First-principles data

Crystal & Case & Method & Remark & Result \\
\hline
bare ruthenium(0001) & Si(NCO)4 adsorbed, slab cell with a surface area of 1.01 nm² & r2SCAN+rVV10 & - & closest C···Ru contact, C of the molecule to Ru of the surface 2.02 angstrom; closest N···Ru contact, N of the molecule to Ru of the surface 2.11 angstrom; closest O···Ru contact, O of the molecule to Ru of the surface 2.20 angstrom; maximum relative elongation of the molecule's C–N bonds on adsorption 17 %; net Bader charge of the adsorbed molecule -1.58 e \\
bare molybdenum(110) & H2 adsorbed on a full inhibitor layer of pyridine (bound by pyridine → C5H4N* + ½ H2; 4.6 per nm²), slab cell with a surface area of 1.54 nm² & optB88-vdW//r2SCAN+rVV10 & r2SCAN+rVV10 missed its lab check on layers' densities and losses & molecular adsorption energy (negative if bound) -0.09 eV \\
amorphous Al2O3 with 7.2 OH per nm² & reaction O-H* + MoCl5 → O-MoCl4* + HCl at a full inhibitor layer of benzoic acid (bound by PhCOOH + OH* → C7H5O2* + H2O; 4.5 per nm²), less one molecule per cell,, 1.11 nm² cell & HSE06-D3(BJ)//r2SCAN+rVV10 & not checked against measurements; an unconfirmed saddle; one patch of a glass that a learned potential made; other bonds change too; the slab has a lower form & energy of the transition state with respect to the separated reactants -0.08 eV; E$_{a}$ from the adsorbed state 0.81 eV; ΔE$_{TS}$, inhibited minus uninhibited surface, each at its best site 1.37 eV \\
bare tungsten(110) & H2O adsorbed on a full inhibitor layer of methanethiol (bound by MeSH → CH3S* + ½ H2; 8.1 per nm²), at a gas pressure of 10 Pa, in a 1.48 nm² simulation cell & transition-state theory on optB88-vdW//r2SCAN+rVV10 & r2SCAN+rVV10 missed its lab check on layers' densities and losses & log10 of the equilibrium fractional coverage by the intact molecule at 250 °C, ignoring reactions -8.7 \\
amorphous HfO2 with 6.7 F per nm² & reaction Ru(tmm)(CO)3 → Ru(tmm)(CO)2* + CO (Ru(tmm)(CO)3 = tricarbonyl(trimethylenemethane)ruthenium), 1.19 nm² cell, gas at 10 Pa & transition-state theory on rev-vdW-DF2//r2SCAN+rVV10 & this method missed its lab check on sticking probabilities; one patch of a glass that a learned potential made; the slab has a lower form & Arrhenius E$_{a}$ of the reaction from the adsorbed state at 250 °C 1.69 eV; log10 of the first-order rate constant for reaction of the adsorbed species, in s⁻¹, at 250 °C -3.5; log10(k_−1/s⁻¹) for the reverse step at 250 °C 12.3; log10 of the probability of reaction per gas-surface collision at 250 °C -14.5 \\
4H-SiC(0001) slab with every top-layer silicon atom terminated by one hydrogen atom & tetrakis(ethylmethylamido)hafnium adsorbed, slab cell with a surface area of 1.56 nm² & HSE06-D3(BJ)//r2SCAN+rVV10 & not checked against measurements; on the hexagonally stacked one of this polytype's two terraces & molecular adsorption energy (negative if bound) -0.85 eV \\
amorphous SiO2 with 4.1 OH per nm² & reaction O-[C3H9Si]* + SiH2I2 → O-SiH2I* + [C3H9Si]I at a full inhibitor layer of (dimethylamino)trimethylsilane (bound by SiMe3(NMe2) + H* → SiC3H9* + C2H7N; 2.8 per nm²), 1.45 nm² cell & HSE06-D3(BJ)//r2SCAN+rVV10 & not checked against measurements; one patch of a glass that a learned potential made; the slab has a lower form & energy of the transition state with respect to the separated reactants 1.76 eV; E$_{a}$ from the adsorbed state 2.37 eV; reaction energy from the separated reactants to the adsorbed products -0.20 eV; net reaction energy with reactants and products at infinite separation 0.15 eV \\
bare Cu(111) & reaction C2H2N3* + H2 → triazole + H* at a full inhibitor layer of 1,2,4-triazole (bound by triazole → C2H2N3* + ½ H2; 5.4 per nm²), 1.48 nm² cell, gas at 10 Pa & transition-state theory on optB88-vdW//r2SCAN+rVV10 & r2SCAN+rVV10 missed its lab check on layers' densities and losses; a higher saddle may lie on the way; a lower path may exist; an unconfirmed saddle; the loss may only thin the layer; with estimated vibrations & log10 of the site-normalised net rate (s⁻¹) at 150 °C, parallel reactions not considered -9.2; log10 of the site-normalised net rate (s⁻¹) at 250 °C, parallel reactions not considered -6.7; log10 of the site-normalised net rate (s⁻¹) at 350 °C, parallel reactions not considered -5.0; log10 of the site-normalised net rate (s⁻¹) at 450 °C, parallel reactions not considered -3.7 \\
Si(100)-(2×1):Cl with one Cl per dimer atom & reaction Ru(tmm)(CO)3 → Ru(tmm)(CO)2* + CO (Ru(tmm)(CO)3 = tricarbonyl(trimethylenemethane)ruthenium), at a gas pressure of 10 Pa, in a 1.18 nm² simulation cell & transition-state theory on rev-vdW-DF2//r2SCAN+rVV10 & this method missed its lab check on sticking probabilities & Arrhenius E$_{a}$ of the reaction from the adsorbed state at 250 °C 1.83 eV; log10 of the first-order rate constant for reaction of the adsorbed species, in s⁻¹, at 250 °C -3.7; log10(k_−1/s⁻¹) for the reverse step at 250 °C 8.2; log10 of the probability of reaction per gas-surface collision at 250 °C -18.5 \\
amorphous Si$_{3}$N$_{4}$ with surface densities of 4.3 NH$_{2}$ and 4.3 NH per nm² & reaction Mo(CO)6 → MoC6O6(NH2)* (in which the surface's Si-N bond parts, with what it took from the surface in brackets) at a full inhibitor layer of octylphosphonic acid (bound by OctPO3H2 + NH2* → PC8H18O3* + NH3; 4.3 per nm²), less one molecule per cell,, at a gas pressure of 10 Pa, in a 1.16 nm² simulation cell & transition-state theory on r2SCAN+rVV10 & not checked against measurements; from a constrained structure, not a true saddle; its edge-sharing tetrahedra may be unusually reactive; one patch of a glass that a learned potential made; the reference layer relaxed to a lower form; the slab has a lower form; with estimated vibrations & log10 of the pre-exponential factor for the reaction from the adsorbed state in s⁻¹ at 250 °C 12.2; log10 of the first-order rate constant for reaction of the adsorbed species, in s⁻¹, at 250 °C -29.6 \\
amorphous Ta2O5 with 4.7 OH per nm² & reaction O-[C5H13O2Si]* + MoCl5 → O-MoCl4* + [C5H13O2Si]Cl at a full inhibitor layer of trimethoxy(propyl)silane (bound by Si(nPr)(OMe)3 + H* → SiC5H13O2* + CH4O; 1.6 per nm²), less one molecule per cell,, 1.27 nm² cell & HSE06-D3(BJ)//r2SCAN+rVV10 & not checked against measurements; one patch of a glass that a learned potential made; other bonds change too; the slab has a lower form & reaction energy from the separated reactants to the adsorbed products -1.17 eV; net reaction energy with reactants and products at infinite separation -0.12 eV \\
hydroxyl-covered hexagonal La$_{2}$O$_{3}$(0001) (OH coverage 10.0 nm⁻²) & reaction Ru(tmm)(CO)3 → RuC7H6O3* (in which the surface's O-H bond parts; Ru(tmm)(CO)3 = tricarbonyl(trimethylenemethane)ruthenium), slab cell with a surface area of 1.20 nm² & r2SCAN+rVV10 & the slab has a lower form; the surface has many forms, and lower ones may exist & C–O separation at the saddle point for the bond that forms 1.95 angstrom; O–H separation at the saddle point for the bond that breaks 1.00 angstrom; lower bound on the imaginary frequency of the transition state 212 1/cm; ZPE correction to the transition-state energy, relative to the separated reactants 0.00 eV \\
amorphous WO3 with 4.1 OH per nm² (a model of tungsten's native oxide), carrying the product of O-H* + MoO2Br2 → O-MoO2Br* + HBr & H2 adsorbed, 1.46 nm² cell, gas at 10 Pa & transition-state theory on HSE06-D3(BJ)//r2SCAN+rVV10 & not checked against measurements; one patch of a glass that a learned potential made & log10 of the equilibrium fractional coverage by the intact molecule at 250 °C, ignoring reactions -6.8 \\
clean TiN (100) facet & reaction Y(MeCp)3 → C18H20Y* + H* (by C-H scission, with the H going to the surface's N; Y(MeCp)3 = tris(methylcyclopentadienyl)yttrium), at a gas pressure of 10 Pa, in a 1.16 nm² simulation cell & transition-state theory on rev-vdW-DF2//r2SCAN+rVV10 & this method missed its lab check on sticking probabilities; the product can fall back, so it assumes a further step that takes 1 s; with estimated vibrations & log10 of the site-normalised net rate (s⁻¹) at 150 °C, parallel reactions not considered -15.2; log10 of the site-normalised net rate (s⁻¹) at 250 °C, parallel reactions not considered -15.2; log10 of the site-normalised net rate (s⁻¹) at 350 °C, parallel reactions not considered -15.2; log10 of the site-normalised net rate (s⁻¹) at 450 °C, parallel reactions not considered -15.2 \\
bare platinum(111) & HfCl4 adsorbed on a full inhibitor layer of trimethoxy(propyl)silane (bound by Si(nPr)(OMe)3 → SiC6H15O3* + ½ H2; 1.8 per nm²), slab cell with a surface area of 1.67 nm² & transition-state theory on r2SCAN+rVV10 & not checked against measurements; with estimated vibrations & log10 of the prefactor of molecular desorption in s⁻¹ at 250 °C 17.2; log10 of the molecular desorption rate constant in s⁻¹ at 150 °C 1.5; log10 of the molecular desorption rate constant in s⁻¹ at 250 °C 4.5; log10 of the molecular desorption rate constant in s⁻¹ at 350 °C 6.5 \\
bare TiC(100) & reaction Ru(tmm)(CO)3 → Ru(tmm)(CO)2* + CO* (Ru(tmm)(CO)3 = tricarbonyl(trimethylenemethane)ruthenium), 1.21 nm² cell & rev-vdW-DF2//r2SCAN+rVV10 & r2SCAN+rVV10 missed its lab check on barriers & energy of the transition state with respect to the separated reactants -0.80 eV \\
amorphous TiO$_{2}$ with 4.1 OH/nm² & reaction Mo(C6H6)2 → Mo(C6H6)* + C6H6, slab cell with a surface area of 1.46 nm² & r2SCAN+rVV10 & this method missed its lab check on barriers; a lower path may exist; a spin crossing wasn't calculated; an electron probably moves on adsorption; one patch of a glass that a learned potential made; the adsorbed molecule is an ion; the saddle covers only part of the step; the saddle may be that of another motion & E$_{a}$ from the adsorbed state 1.05 eV \\
wz-CoO(0001) with 5.7 bridging OH nm⁻², as a model of the native oxide on cobalt & reaction MoO2Cl2 → MoO2Cl* + Cl* at a full inhibitor layer of aniline (bound by aniline + OH* → C6H6N* + H2O; 3.6 per nm²), at a gas pressure of 10 Pa, in a 1.40 nm² simulation cell & transition-state theory on rev-vdW-DF2//r2SCAN+rVV10 & not checked against measurements; a higher saddle may lie on the way; from a constrained structure, not a true saddle; the product can fall back, so it assumes a further step that takes 1 s; this method nearly closes the oxide's gap; with estimated vibrations & log10 of the site-normalised net rate (s⁻¹) at 250 °C, parallel reactions not considered -1.8; log10 of the site-normalised net rate (s⁻¹) at 400 °C, parallel reactions not considered -1.5; log10 of the site-normalised net rate (s⁻¹) at 550 °C, parallel reactions not considered -3.3 \\
wurtzite-phase ZnO(0001) hydroxylated to a coverage of 5.6 bridge-bonded OH per nm² & reaction Hf(NMe2)4 → Hf(NMe2)3* + NMe2* (Hf(NMe2)4 = tetrakis(dimethylamido)hafnium) at a full inhibitor layer of (dimethylamino)trimethylsilane (bound by SiMe3(NMe2) + H* → SiC3H9* + C2H7N; 2.8 per nm²), slab cell with a surface area of 1.44 nm² & optB88-vdW//r2SCAN+rVV10 & not checked against measurements; in the adsorbed product the ligand only bridges to the surface; the polar slab has an unscreened field & reaction energy from the separated reactants to the adsorbed products 0.93 eV \\
hydroxylated monoclinic ZrO2(-111), with 4.5 bridging OH per nm², carrying the product of O-H* + Ru(dmpd)2 → O-Ru(dmpd)* + Hdmpd & reaction Ru(dmpd)* + H2 → RuH* + Hdmpd, slab cell with a surface area of 1.33 nm² & r2SCAN+rVV10 & not checked against measurements; includes a rearrangement of the surface; the precursor's own reaction is doubtful & E$_{a}$ from the adsorbed state 0.92 eV \\